* Nb3Au in Pm-3n, Sc substituting for Au, 1 in 8: DFT-HSE06 DOS within ~0.4 eV of E_F 0.903 states/eV per atom
* tetragonal ordered MgIn4.5Ga0.5 in P4/mmm, #123, Zn dopant on a Mg site, 1 out of 4: DFT-PBEsol DOS within ~0.4 eV of E_F 0.413 states/eV per atom
* TiCo2Ni in P4/mmm: GAM (remark: doubtful) DOS within ~0.4 eV of E_F 0.783 states/eV per atom, spin polarization P close to the Fermi level -87.01 %, maximum local spin moment 1.229 μ_B
* tetragonal Ca2 Cu1 Ir1 N1 in P4/mmm, #123, neutral Ca-site vacancy, 30 atoms per supercell: DFT-r2SCAN DOS within ~0.4 eV of E_F 0.369 states/eV per atom
* BaLu2NiO5 in Immm: DFT-PBEsol DOS within ~0.4 eV of E_F 0.247 states/eV per atom, spin polarization P close to the Fermi level -55.96 %, maximum local spin moment 0.884 μ_B
* tetragonal Ag1 Cu1 In4 in P4/mmm, #123: HSE12+SOC DOS within ~0.4 eV of E_F 0.297 states/eV per atom
* Mg4La5Ag in P4/mmm, In substituting for Ag, 1 in 4: BEEF-vdW DOS within ~0.4 eV of E_F 1.121 states/eV per atom
* Sr3PtAl3Sn2 in P-62m: TPSS DOS within ~0.4 eV of E_F 0.454 states/eV per atom
* monoclinic Co1 Fe1 Ge2 Sc4 Si2 in Cm, #8: DFT-r2SCAN DOS within ~0.4 eV of E_F 0.594 states/eV per atom, Hill shear modulus 80.77 GPa, E_VRH 198.4 GPa, excess enthalpy over a mechanical mixture of C2/m Sc2FeSiGe and C2/m Sc2CoSiGe -0.507 meV/atom, Poisson's ratio from the Hill-averaged bulk and shear moduli 0.228, polycrystalline longitudinal sound velocity 6.755 km/s
* Nb3Te4 in P63/m: BEEF-vdW DOS within ~0.4 eV of E_F 0.474 states/eV per atom
* hexagonal Ba1 Co2 Ga9 in P6/mmm, #191: DFT-r2SCAN DOS within ~0.4 eV of E_F 0.190 states/eV per atom
* rhombohedral Ca1 O4 Pu1 in R-3m, #166: OFR2 (remark: doubtful) DOS within ~0.4 eV of E_F 0.552 states/eV per atom, spin polarization P close to the Fermi level 100 %